[PBEsol (partly with r2SCAN force constants) + T-matrix and Boltzmann transport] MgO (Fm-3m), vacancy on O's site, charge +2, no free-carrier scattering, 1e20 defects/cm³ (remark: the same calculation in r2SCAN missed its lab check on dopants that give free carriers; the defect's scattering is probably a little low; a lower structure may have been missed; this charge state may not be the stable one): lattice contribution to the thermal conductivity at 200 K = 62.0 W/(m K), lattice contribution to the thermal conductivity at 400 K = 32.0 W/(m K), lattice contribution to the thermal conductivity at 600 K = 21.2 W/(m K)
[r2SCAN + T-matrix and Boltzmann transport] ZnInGaO4 (R3m, No. 160), Na on the Ga site (Na(Ga)), ordered model, charge -2, no free-carrier scattering, 1e20 defects/cm³, averaged over directions (remark: this method missed its lab check on dopants that give free carriers; the defect's scattering is probably a little low; the real, disordered material conducts heat much less well): lattice contribution to the thermal conductivity at 200 K = 34.4 W/(m K), lattice contribution to the thermal conductivity at 400 K = 15.4 W/(m K), lattice contribution to the thermal conductivity at 600 K = 10.0 W/(m K)
[PBEsol (partly with r2SCAN force constants) + T-matrix and Boltzmann transport] 2H-AlN, C on the N site (C(N)), neutral, 1 unpaired electron, 1e20 defects/cm³, averaged over directions (remark: the same calculation in r2SCAN missed its lab check; leaves out scattering by the defect's spin or reorientation; from a small supercell, whose images affect the defect strongly; rough, as a distortion around the defect is nearly unstable; the force constants are rough; sensitive to a small gap between the defect's levels): lattice contribution to the thermal conductivity at 200 K = 115 W/(m K), lattice contribution to the thermal conductivity at 400 K = 82.6 W/(m K), lattice contribution to the thermal conductivity at 600 K = 61.3 W/(m K)
[PBEsol (partly with r2SCAN force constants) + T-matrix and Boltzmann transport] diamond cubic Si (Fd-3m), Er on Si's site, charge -1, Er relaxed off the site, no free-carrier scattering, 1e20 defects/cm³ (remark: the same calculation in r2SCAN missed its lab check on dopants that give free carriers; from a small supercell, whose images affect the defect strongly; rough, as it relaxed to another structure than r2SCAN's; that move may be an artifact of one k-point; rough, as its distortion may be an artifact of one k-point): lattice contribution to the thermal conductivity at 200 K = 39.2 W/(m K), lattice contribution to the thermal conductivity at 400 K = 25.9 W/(m K), lattice contribution to the thermal conductivity at 600 K = 20.1 W/(m K)
[HSE06 (partly with r2SCAN force constants) + T-matrix and Boltzmann transport] wurtzite GaN, F interstitial defect (F(i)), charge -1, no free-carrier scattering, 1e20 defects/cm³, averaged over directions (remark: the same calculation in r2SCAN missed its lab check on dopants that give free carriers; the defect's scattering is probably a little low): lattice contribution to the thermal conductivity at 200 K = 257 W/(m K), lattice contribution to the thermal conductivity at 400 K = 125 W/(m K), lattice contribution to the thermal conductivity at 600 K = 83.7 W/(m K)
[PBEsol (partly with r2SCAN force constants) + T-matrix and Boltzmann transport] 4H-SiC (P63mc), Ca on Si's site, 4H polytype, quasi-cubic (k) Si site, charge -2, no free-carrier scattering, 1e20 defects/cm³, averaged over directions (remark: the same calculation in r2SCAN missed its lab check on dopants that give free carriers; the defect's scattering is probably a little low; from a small supercell, whose images affect the defect strongly): lattice contribution to the thermal conductivity at 200 K = 282 W/(m K), lattice contribution to the thermal conductivity at 400 K = 127 W/(m K), lattice contribution to the thermal conductivity at 600 K = 86.9 W/(m K)
[r2SCAN + T-matrix and Boltzmann transport] zinc-blende Ge0.5Si0.5, Mg interstitial defect (Mg(i)), ordered model, charge +2, no free-carrier scattering, 1e20 defects/cm³ (remark: this method missed its lab check on dopants that give free carriers; the real, disordered material conducts heat much less well): lattice contribution to the thermal conductivity at 200 K = 124 W/(m K), lattice contribution to the thermal conductivity at 400 K = 66.8 W/(m K), lattice contribution to the thermal conductivity at 600 K = 46.6 W/(m K)
[PBEsol (partly with r2SCAN force constants) + T-matrix and Boltzmann transport] cubic diamond (C), substitutional K atom (K(C)), charge +1, 2 unpaired electrons, no free-carrier scattering, 1e20 defects/cm³ (remark: the same calculation in r2SCAN missed its lab check on dopants that give free carriers; leaves out scattering by the defect's spin or reorientation; from a small supercell, whose images affect the defect strongly; rough, as it relaxed to another structure than r2SCAN's; that move may be an artifact of one k-point; rough, as its distortion may be an artifact of one k-point): lattice contribution to the thermal conductivity at 200 K = 899 W/(m K), lattice contribution to the thermal conductivity at 400 K = 435 W/(m K), lattice contribution to the thermal conductivity at 600 K = 373 W/(m K)
[HSE06 (partly with r2SCAN force constants) + T-matrix and Boltzmann transport] c-BN, Ru on the B site (Ru(B)), charge +1, no free-carrier scattering, 1e20 defects/cm³ (remark: the same calculation in r2SCAN missed its lab check on dopants that give free carriers; the defect's scattering is probably a little low; from a small supercell, whose images affect the defect strongly): lattice contribution to the thermal conductivity at 200 K = 453 W/(m K), lattice contribution to the thermal conductivity at 400 K = 337 W/(m K), lattice contribution to the thermal conductivity at 600 K = 289 W/(m K)
[r2SCAN + T-matrix and Boltzmann transport] zinc-blende GaSb (F-43m), Si on Ga's site, charge +1, no free-carrier scattering, 1e20 defects/cm³ (remark: this method missed its lab check on dopants that give free carriers; the defect's scattering is probably a little low): lattice contribution to the thermal conductivity at 200 K = 47.0 W/(m K), lattice contribution to the thermal conductivity at 400 K = 22.7 W/(m K), lattice contribution to the thermal conductivity at 600 K = 14.2 W/(m K)
[PBEsol (partly with r2SCAN force constants) + T-matrix and Boltzmann transport] alpha-Al2O3 (R-3c, No. 167), P on the Al site (P(Al)), charge -2, P relaxed off the site, no free-carrier scattering, 1e20 defects/cm³, averaged over directions (remark: the same calculation in r2SCAN missed its lab check on dopants that give free carriers; the defect's scattering is probably a little low): lattice contribution to the thermal conductivity at 200 K = 40.6 W/(m K), lattice contribution to the thermal conductivity at 400 K = 19.3 W/(m K), lattice contribution to the thermal conductivity at 600 K = 13.4 W/(m K)
[r2SCAN + T-matrix and Boltzmann transport] zinc-blende InP (F-43m, No. 216), Sb on the In site (Sb(In)), charge +1, 1 unpaired electron, no free-carrier scattering, 1e20 defects/cm³ (remark: this method missed its lab check on dopants that give free carriers; the defect's scattering is probably a little low; leaves out scattering by the defect's spin or reorientation): lattice contribution to the thermal conductivity at 200 K = 27.6 W/(m K), lattice contribution to the thermal conductivity at 400 K = 16.3 W/(m K), lattice contribution to the thermal conductivity at 600 K = 11.4 W/(m K)
[r2SCAN + T-matrix and Boltzmann transport] cubic GaAs, W interstitial defect (W(i)), neutral, 1e20 defects/cm³ (remark: this method missed its lab check): lattice contribution to the thermal conductivity at 200 K = 23.3 W/(m K), lattice contribution to the thermal conductivity at 400 K = 14.4 W/(m K), lattice contribution to the thermal conductivity at 600 K = 10.7 W/(m K)
[PBEsol (partly with r2SCAN force constants) + T-matrix and Boltzmann transport] wurtzite ZnO, Cu interstitial defect (Cu(i)), charge +1, no free-carrier scattering, 1e20 defects/cm³, averaged over directions (remark: the same calculation in r2SCAN missed its lab check on dopants that give free carriers; the defect's scattering is probably a little low): lattice contribution to the thermal conductivity at 200 K = 37.4 W/(m K), lattice contribution to the thermal conductivity at 400 K = 20.2 W/(m K), lattice contribution to the thermal conductivity at 600 K = 13.6 W/(m K)
[r2SCAN + T-matrix and Boltzmann transport] α-Ga2O3 (R-3c, No. 167), C on the O site (C(O)), charge +4, C relaxed off the site, like an interstitial beside a vacancy, no free-carrier scattering, 1e20 defects/cm³, averaged over directions (remark: this method missed its lab check on dopants that give free carriers; the defect's scattering is probably a little low): lattice contribution to the thermal conductivity at 200 K = 13.9 W/(m K), lattice contribution to the thermal conductivity at 400 K = 8.04 W/(m K), lattice contribution to the thermal conductivity at 600 K = 5.87 W/(m K)
[r2SCAN + T-matrix and Boltzmann transport] β-Si3N4, H on the N site (H(N)), 2c (on the threefold axis) N site, charge +2, no free-carrier scattering, 1e20 defects/cm³, averaged over directions (remark: this method missed its lab check on dopants that give free carriers; the defect's scattering is probably a little low; this method makes the pure crystal's conductivity far too high; rough, as a distortion around the defect is nearly unstable): lattice contribution to the thermal conductivity at 200 K = 147 W/(m K), lattice contribution to the thermal conductivity at 400 K = 77.2 W/(m K), lattice contribution to the thermal conductivity at 600 K = 53.9 W/(m K)
[r2SCAN + T-matrix and Boltzmann transport] zinc-blende AlAs, Si on the As site (Si(As)), charge -1, no free-carrier scattering, 1e20 defects/cm³ (remark: this method missed its lab check on dopants that give free carriers; the defect's scattering is probably a little low): lattice contribution to the thermal conductivity at 200 K = 94.6 W/(m K), lattice contribution to the thermal conductivity at 400 K = 49.2 W/(m K), lattice contribution to the thermal conductivity at 600 K = 32.3 W/(m K)
[HSE06 (partly with r2SCAN force constants) + T-matrix and Boltzmann transport] zinc-blende BP, C on the P site (C(P)), charge -1, no free-carrier scattering, 1e20 defects/cm³ (remark: the same calculation in r2SCAN missed its lab check on dopants that give free carriers; from a small supercell, whose images affect the defect strongly): lattice contribution to the thermal conductivity at 200 K = 693 W/(m K), lattice contribution to the thermal conductivity at 400 K = 284 W/(m K), lattice contribution to the thermal conductivity at 600 K = 183 W/(m K)
[r2SCAN + T-matrix and Boltzmann transport] m-HfO2, V_O, threefold O site, charge +2, no free-carrier scattering, 1e20 defects/cm³, averaged over directions (remark: this method missed its lab check on dopants that give free carriers; the defect's scattering is probably a little low; the host's anharmonic force constants fit less well than usual; a lower structure may have been missed; this charge state may not be the stable one): lattice contribution to the thermal conductivity at 200 K = 15.8 W/(m K), lattice contribution to the thermal conductivity at 400 K = 8.25 W/(m K), lattice contribution to the thermal conductivity at 600 K = 5.78 W/(m K)
[HSE06 (partly with r2SCAN force constants) + T-matrix and Boltzmann transport] bixbyite In2O3 (Ia-3), interstitial F, charge -1, no free-carrier scattering, 1e20 defects/cm³ (remark: the same calculation in r2SCAN missed its lab check on dopants that give free carriers; the defect's scattering is probably a little low): lattice contribution to the thermal conductivity at 200 K = 19.8 W/(m K), lattice contribution to the thermal conductivity at 400 K = 8.85 W/(m K), lattice contribution to the thermal conductivity at 600 K = 6.01 W/(m K)